First-principles data

According to GGA-PBEsol, Sr2PbC3O9 (C2, no. 5) (remark: doubtful: the cell and its end members may not have kept one structure) has a mixing energy relative to PbCO3 and SrCO3 in the R32 structure of -2.861 meV per atom.